Be-doped Si (Fd-3m, 3.9×10²⁰ cm⁻³, 0.781 at.% substitutional Be), periodic neutral impurities, r2SCAN lattice of the undoped host, spin-orbit coupling neglected by TASK on r²SCAN geometries (remark: not checked against measurements) → Ev(doped) − Ev(undoped) for the lowest sublevel of the split edge -0.458 eV, spectral weight of the lowest VBM-derived level 13 %, ΔE on doping of the 2nd-lowest split VBM level 0.160 eV, share of the valence-band-edge spectral weight in the second-lowest split level 87 %
amorphous InZnO_x (In/Zn = 2/1), O atom (neighbours In at 2.02 Å (which has 5 O), In at 2.11 Å (6 O), In at 2.12 Å (6 O); 2.58 Å from the defect) at interstitial H (charge -1; as H on metal; nearest metals In at 1.8 Å, In at 2.1 Å, In at 2.4 Å, Zn at 3.0 Å and Zn at 3.1 Å) by HSE06 ΔSCF on r²SCAN geometries (remark: not checked against measurements; a learned potential made the glass; usually not the lowest form at this charge; without the cell's charged background, about 0.2 eV higher per unit of positive charge) → ΔEB(O 1s) with respect to the pristine-film O average -1.11 eV
gaseous Y(OMe)3, name: trimethoxoyttrium by G0W0@ωB97X-D3(BJ)//ωB97X-D3(BJ) (remark: not checked against measurements) → binding energy of occupied level 7, counted from the highest, with levels of like energy grouped 28.7 eV, binding energy of occupied level 8, counted from the highest, with levels of like energy grouped 29.5 eV, binding energy of occupied level 9, counted from the highest, with levels of like energy grouped 32.2 eV, binding energy of occupied level 10, counted from the highest, with levels of like energy grouped 32.6 eV
gas-phase reaction Zn(C2H5)2 → Zn(CH3CH) + C2H6 by CCSD(T)//PBE0-D3(BJ) (remark: not checked against measurements) → molar reaction enthalpy at 298 K 269.4 kJ/mol
O vacancy decorated with 2 H atoms near the amorphous Al2O3/amorphous SiO2 interface, d_int = 2.6 Å (in a-Al2O3, from interface #1) by HSE06 (remark: one site in one model; the passivant doesn't stay bonded at the defect; this method missed its lab check) → A_iso(27Al) of the atom with the highest spin population, q = +1 1348.3 MHz
reaction MoH2Cp2* → MoH2(Cp)* + (Cp)* on Mo(111) by RPBE//rev-vdW-DF2 (remark: the barrier may be far too high, as the path may not begin at the reactant's lowest pose; it probably has a faster way to split; no saddle, as the path falls straight to the products) → apparent activation energy along the proposed path, relative to the reactant in the gas phase -1.67 eV
beta-Ga2O3 (C2/m), Pd on Ga's site, on the Ga site with 6 O neighbours at a mean 2.00 Å, net spin 0 μB at charge +1 and 1 μB at charge 0 by DD-r²SCAN (remark: such values missed their lab check) → free-to-bound emission linewidth at 0 K (electron capture in charge state +1) 0.60 eV
quartz-type germanium oxide, pair made of a P dopant on a Ge site and a Ge-site vacancy, charge -1, C1 symmetry, local vibrational mode: the 3rd highest of 6 found about its light atoms, in a phonon gap by PBEsol at r²SCAN's lattice (remark: its lab check passed, but had no case like this; further local modes may be missing) → harmonic wavenumber 657 cm⁻¹
W2C (P-31m), interstitial Sb by optB86b-vdW on r²SCAN geometries (remark: not checked against measurements; a lower, disordered structure isn't counted) → heat of solution of Sb from bulk antimony 8.09 eV
fluorinated bixbyite In2O3(111) with 3.4 F/nm², ligand transfer F* + SiHCl(CH3)2 → Cl* + SiHF(CH3)2, which hands Cl to a top In atom (originally bonded to 3 O and 3 F), 1.78 nm² surface cell by RPBE//r²SCAN+rVV10 (remark: r2SCAN+rVV10 missed its lab check on barriers; the reagent may bind far more strongly at the surface's O) → energy barrier from the adsorbed state 1.05 eV, max_(i<j) (Ej − Ei) along the reaction path, including desorption 1.42 eV
the reaction Co(iPr-dad)2* → Co(CH3CH(CH3)NCHCNCH(CH3)CH3)(iPr-dad)* + H* on Co/Si-terminated CoSi(100) precovered with 1.9 N(CH3)2 per nm², 1.56 nm² cell, iPr-dad: 1,4-diisopropyl-1,4-diazabutadiene by harmonic transition-state theory on r²SCAN+rVV10//rev-vdW-DF2 (remark: the same calculation in rev-vdW-DF2 missed its lab check on clean surfaces' barriers; the energy of spin polarization is rev-vdW-DF2's; any barrier to entering the layer is left out; the slab's lower magnetic state isn't used; may be too fast, as any rise to the separated fragments isn't counted) → log10 of the reactive sticking coefficient at 300 °C, neglecting site blocking by the layer -2.0
monoclinic ordered In0.125Al0.875N (Cm), Pt at an interstitial site, chemically ordered alloy by DD-RSH-CAM → r_min(Pt–N), charge state q = +4 2.11 Å, r_min(Pt–N), charge state q = +3 2.10 Å, r_min(Pt–N), charge state q = +2 1.81 Å, r_min(Pt–N), charge state q = +1 1.88 Å, r_min(Pt–N), charge state q = 0 2.02 Å